{"compound": "cobalt-iron-hafnium-boron metallic glass (47 at.% Co, 13 at.% Fe, 13 at.% Hf and 27 at.% B)", "method": "r2SCAN", "remark": "a learned potential made the glass; the density missed its lab check", "mean coordination by solid-angle shells": 11.620, "mean bond length by solid-angle shells [Å]": 2.458}
{"compound": "R-3 Ba2BiSbO6(10-14) with a Pm-3m Ba3SnO(110) overlayer", "method": "r2SCAN+rVV10 with HSE06 band edges", "remark": "this method failed a lab check: a barrier's change between two metals on one substrate", "n-SBH [eV]": 0.23}
{"compound": "Sm3NiAlS7", "space_group": "P63", "method": "r2SCAN", "Curie-Weiss temperature ΘCW (4f moments not included) [K]": -99}
{"compound": "anhydrite (anhydrous calcium sulfate)", "space_group": "Cmcm", "system": "for T = 600 K", "method": "r2SCAN", "intragranular κ_lat along the a axis (grain size 100 nm) [W/mK]": 2.5, "κL along b in a single 100 nm grain [W/mK]": 2.9, "intragranular κ_lat along the c axis (grain size 100 nm) [W/mK]": 2.7}
{"compound": "K6HgSe4", "space_group": "P63mc", "method": "r2SCAN+rVV10", "Hg-site Vzz [×10²¹ V/m²]": 2.35, "asymmetry parameter of the electric field gradient at Hg": 0.00, "Hg NQCC (absolute value) [MHz]": 22.0, "highest zero-field quadrupole resonance frequency of the Hg nuclei [MHz]": 11.0}
{"compound": "Tl2CaIrO6", "space_group": "P21/c", "system": "193Ir Mössbauer effect", "method": "r2SCAN", "QS(Ir) [mm/s]": -3.30, "Ir-site Vzz [×10²¹ V/m²]": -21.1, "asymmetry parameter of the electric field gradient at Ir": 0.30}
{"compound": "Ti5Co4Zn", "space_group": "P4/mmm", "method": "r2SCAN + spin-orbit coupling", "MAE density [MJ/m³]": -0.066, "magneto-crystalline anisotropy energy E_MCA [meV per magnetic atom]": -0.014}
{"compound": "CaCuN", "space_group": "P42/mmc", "method": "HSE06 + spin-orbit coupling", "undoped conductivity σ divided by scattering time τ at 900 K [×10¹⁸ per Ω m s]": 0.0064}
{"compound": "Zn3BeSe4", "space_group": "P-43m", "system": "Zn interstitial (Zn_i)", "method": "r2SCAN with HSE06 band edges", "(2+/0) charge transition level below the CBM [eV]": 0.88, "(0/2-) charge transition level above the VBM [eV]": 2.98, "(0/2-) charge transition level below the CBM [eV]": 0.01}
{"compound": "La2IrPt3As4", "space_group": "P-4m2", "method": "r2SCAN", "Ir-site Vzz [×10²¹ V/m²]": -19.3, "asymmetry parameter of the electric field gradient at Ir": 0.00}
{"compound": "AgAuAl", "space_group": "P-6m2", "method": "r2SCAN", "Au-site Vzz [×10²¹ V/m²]": 4.24, "asymmetry parameter of the electric field gradient at Au": 0.00, "Au NQCC (absolute value) [MHz]": 56.1, "highest zero-field quadrupole resonance frequency of the Au nuclei [MHz]": 28.0}
{"compound": "TiPd3Au", "space_group": "P-1", "system": "197Au Mössbauer effect", "method": "r2SCAN", "QS(Au) [mm/s]": 0.96, "Au-site Vzz [×10²¹ V/m²]": 8.34, "asymmetry parameter of the electric field gradient at Au": 0.71}
{"compound": "SrAu4Al2", "space_group": "I4/mmm", "method": "r2SCAN", "Au NQCC (absolute value) [MHz]": 203, "highest zero-field quadrupole resonance frequency of the Au nuclei [MHz]": 103}
{"compound": "KTa0.25Nb0.75O3/YLuO3 on PrScO3(001)", "method": "a dielectric-dependent hybrid + spin-orbit coupling", "remark": "the hole barrier from the first layer into the second missed its lab check", "VBM of KTa0.25Nb0.75O3 relative to YLuO3 [eV]": -0.026}
{"compound": "pyrite-type ruthenium(IV) sulfide", "space_group": "Pa-3", "system": "single point on the r2SCAN geometry", "method": "G0W0@HSE06", "computed Eg [eV]": 1.55, "expt.": "band gap 1.3 eV"}
{"compound": "TlHg5Cl11", "space_group": "C2/m", "system": "conduction-band electrons", "method": "r2SCAN + spin-orbit coupling", "thermoelectric power at 600 K and a carrier density of 1e+21 cm⁻³ [μV K⁻¹]": -40}
{"compound": "C2/c Bi2Se3O10(110)/Fm-3m RbCl(100) heterostructure", "method": "r2SCAN+rVV10 with HSE06 band edges", "remark": "this method missed its lab check", "CBM of Bi2Se3O10 relative to RbCl [eV]": -2.20}
{"compound": "Cs6I5", "space_group": "C2/m", "method": "r2SCAN+rVV10 shifted to the HSE06 gap", "refractive index along the b axis at 589 nm": 1.45, "refractive index at 589 nm for light polarized at 39° to a": 1.45, "principal refractive index at 589 nm (axis inclined 19° to c)": 1.48}
{"compound": "Sr3PtCu", "space_group": "P21/m", "method": "r2SCAN", "Pt-site Vzz [×10²¹ V/m²]": -14.2, "asymmetry parameter of the electric field gradient at Pt": 0.71}
{"compound": "C11H5AuCl2F5N", "space_group": "P-1", "method": "r2SCAN+rVV10", "Au-site Vzz [×10²¹ V/m²]": -18.1, "asymmetry parameter of the electric field gradient at Au": 0.88}
{"compound": "Ti2Cr", "space_group": "Cmcm", "method": "r2SCAN + spin-orbit coupling", "MAE density [MJ/m³]": 0.12, "magneto-crystalline anisotropy energy E_MCA [meV per magnetic atom]": 0.037}
{"compound": "Ca4Mg3Ir2", "space_group": "C2/m", "method": "r2SCAN", "Ir-site Vzz [×10²¹ V/m²]": -11.1, "asymmetry parameter of the electric field gradient at Ir": 0.94, "Ir NQCC (absolute value) [MHz]": 220, "highest zero-field quadrupole resonance frequency of the Ir nuclei [MHz]": 125}
{"compound": "Ti2TaCo", "space_group": "P4/mmm", "method": "r2SCAN + spin-orbit coupling", "orbital magnetic moment of tantalum with spins along c [μB]": -0.020, "m_orb(Ti) for M ∥ a [μB]": -0.013}
{"compound": "PtIrTe4", "space_group": "P2/m", "system": "193Ir Mössbauer effect", "method": "r2SCAN+rVV10", "QS(Ir) [mm/s]": 1.63, "Ir-site Vzz [×10²¹ V/m²]": 10.6, "asymmetry parameter of the electric field gradient at Ir": 0.04}